- Hf in place of Ti at the head-to-tail 90° domain wall on (101) in tetragonal PbTiO3, charge 0, defect at (0.5, 0.5, 0.5) of the non-polar parent's cell, one defect per 89 Å² of wall: r2SCAN on r2SCAN+rVV10 geometries (remark: not checked against measurements; a lower bound) maximum cumulative energy rise as the domain wall passes the defect, easier direction 0.179 eV, overall energy barrier for the domain wall to pass the defect, harder direction 0.179 eV, clean-wall barrier for an equal wall area 0.047 eV
- 180° domain wall on (010) in ferroelectric orthorhombic Pca2_1 Hf0.5Zr0.5O2 with N substituted for O at the wall, with the tetragonal pattern kept and the polar layers in register, cations ordered in planes that alternate along c, at -2% biaxial strain across the polar axis, charge -1, defect at (0.25, 0.75, 0.25) of the non-polar parent's cell, 3-fold O site, one defect per 53 Å² of wall, wall moving with oxygen staying in its cation tetrahedron: LDA on r2SCAN+rVV10 geometries (remark: not checked against measurements; uncorrected for its images' field, which can attract the wall) maximum cumulative energy rise as the domain wall passes the defect, easier direction 0.691 eV, overall energy barrier for the domain wall to pass the defect, harder direction 0.692 eV